Calculated properties

formula  system  method  remark  electron affinity (EA) [eV]
Mg3SnO4  sheet  DFT-HSE06  doubtful  2.7
hafnium zirconium sulfide (Hf2Zr3S10)  2D sheet, +2.4% biaxial strain in its plane  DFT-r2SCAN  -  5.1
NiCl2  sheet, -1.2% biaxial strain in its plane  DFT-PBEsol  -  5.3
H2MnO2  2D sheet, +1% biaxial strain in its plane  PW91  -  1.2
CaH2O2  2D sheet, +1.5% biaxial strain in its plane  DFT (LDA)  -  0.8
GeC  2D sheet, +1.6% uniaxial strain along a shortest lattice vector  PBE+D3  -  2.5
AlBAs2  2D sheet  DFT-PBEsol  -  3.7
BiSbSe3  2D sheet  PBE+D3  -  5.0
ZrSSe  2D sheet, on the lattice of PtSSe  WC  doubtful  5.2
W3Se5S  2D sheet  rSCAN  doubtful  3.5
SnSSe  2D sheet  rSCAN  doubtful  5.9
PbPS3  sheet, +4% biaxial strain in its plane  DFT-PBE  -  4.5
BiSbTe3  sheet, +3% biaxial strain in its plane  SCAN  -  4.8
BiSbS3  2D sheet, +1.6% biaxial strain in its plane  HSE06@PBE  doubtful  5.2
molybdenum oxide (MoO3)  2D sheet, +1.5% biaxial strain in its plane  DFT-HSE06  -  6.5
ScSbSeTe2  2D sheet, +0.5% uniaxial strain along a shortest lattice vector  DFT (LDA)  doubtful  5.3
GeSe  2D sheet, on the lattice of SnSe  RPBE  -  3.7
WMoS3Se  2D sheet, +0.8% uniaxial strain in its plane, at right angles to a shortest lattice vector  DFT-r2SCAN  doubtful  4.3
cadmium zinc bromide (Cd3ZnBr8)  2D sheet  RPBE  -  3.3
MoO2Br2  sheet, +0.5% biaxial strain in its plane  DFT-PBEsol  -  5.5
tungsten telluride (WTe2)  2D sheet, -1.5% uniaxial strain along a shortest lattice vector  DFT-PBEsol  -  3.5
Sb2SeTe2  2D sheet  DFT-PBE  doubtful  4.6
In3GaSe3S  2D sheet, +0.75% biaxial strain in its plane  DFT (LDA)  -  4.5
AlPN2  2D sheet, -0.8% biaxial strain in its plane  DFT-r2SCAN  -  4.1
HfPtSSe3  2D sheet  HSE06@PBE  doubtful  4.6
gold aluminum selenide (AuAlSe2)  2D sheet  DFT (LDA)  doubtful  4.4
GeS2  2D sheet  PBE+SOC  -  4.3
WMoS4  sheet  SCAN  -  4.3
Bi2S3  sheet  DFT (LDA)  -  5.5
AsSbSe2Te  2D sheet  DFT-r2SCAN  doubtful  4.8
titanium sulfide (TiS2)  2D sheet  DFT-HSE06  -  5.4
PtZrSnSe6  sheet  r2SCAN+SOC  -  5.1